Simulation summary

1. Ba2GaBi5 (No. 107), substitutional lead on the bismuth site (Pb_Bi) (12-fold site), 1-in-20 replacement: HSE06 hybrid DFT (remark: doubtful) density of states within about 0.4 eV of the Fermi level 0.411 states/eV per atom
2. MgMo4Ir5 (110) surface (No. 123), 3.9 Å thick film: r2SCAN meta-GGA density of states within about 0.2 eV of the Fermi level 0.895 states/eV per atom